ZrCu₂Zn (Fm3̄m, no. 225) by r²SCAN -> calculated E_g 0.0 eV
Ca4InSb (P4/mmm), neutral Sb-on-Ca antisite, 24-atom cell by r²SCAN -> DOS near E_F (about ±0.4 eV) 0.400 states/eV per atom
chalcopyrite AgInTe₂, Bi_Te, sublattice concentration 1/16 by r²SCAN -> cell spin magnetic moment 1 μB, largest local magnetic moment (spin contribution) 0.305 μB
FePt₂Ni(100) surface (I4̄m2, no. 119), 3.7 Å thick film by HSE -> DOS near E_F (about ±0.2 eV) 0.370 states/eV per atom, largest local magnetic moment (spin contribution) 3.543 μB